Simulation summary

When the (1 0 1) NaAl$_{12}$ surface [I4/mmm, tetragonal] is calculated with r2SCAN, the surface energy γ is 0.80 J/m^2.
When interstitial H in Mg2SnGeN4 [Pmn21] is calculated with the study of a defect (r2SCAN, against HSE06's band edges), the formation energy of the defect with the Fermi level at mid-gap, under growth conditions that favour it is 0.58 eV.
When Rh$_{18}$Zn$_{10}$AlB$_8$ [P4/mbm, tetragonal] is calculated with r2SCAN, the mean atomic volume is 12.1 Å³ per atom.
We ran r2SCAN on the (1 0 0) AgCu$_7$P$_8$N$_{16}$ surface [I$\bar{4}$, tetragonal] and found that its surface energy γ is 1.61 J/m^2.
We ran r2SCAN+rVV10 on ZnAlSbTe [R3m] and found that its ρ is 4.89 g/cm3, its energy relative to competing phases is 137 meV atom⁻¹, its energy of cohesion is 2.93 eV per atom and its Fermi-level density of states is 0.02 per eV per atom.
We ran r2SCAN on Hf$_{12}$ZrN$_7$ [R$\bar{3}$, rhombohedral] and found that its mean atomic volume is 15.1 Å³ per atom.
We ran r2SCAN on ScCuSn [P63mc] and found that its E$_{form}$ is -0.59 eV per atom.
We ran HSE06 on LiCuIn2Te4 [I-4] and found that its calculated smallest direct band-gap energy E$_g$,dir is 1.57 eV and its calculated E$_g$^SOC is 1.30 eV.
When ZnInON [Pca21] is calculated with r2SCAN+rVV10, the ρ is 6.44 g/cm3, the energy relative to competing phases is 33 meV atom⁻¹ and the energy of cohesion is 3.87 eV per atom.
When MgMnTe$_2$ [P$\bar{3}$m1, trigonal] is calculated with HSEsol, the calculated smallest direct band-gap energy E$_g$,dir is 2.18 eV, the ρ is 5.55 g/cm3 and the energy relative to competing phases is 20 meV atom⁻¹.
We ran the study of doping limits (r2SCAN, against HSE06's band edges) on AgCd$_2$GaO$_4$ [I$\bar{4}$2m, tetragonal] and found that its E$_{CBM}$ − E$_{pin}$ for n-type doping is -0.96 eV and its p-type pinning level E$_{pin}$ − E$_{VBM}$ is 1.51 eV.
When the (01$\bar{1}$2) HfNi$_6$Si$_4$ surface [R$\bar{3}$m, rhombohedral] is calculated with r2SCAN, the adsorption energy of intact NH$_3$ (r²SCAN) is -0.58 eV.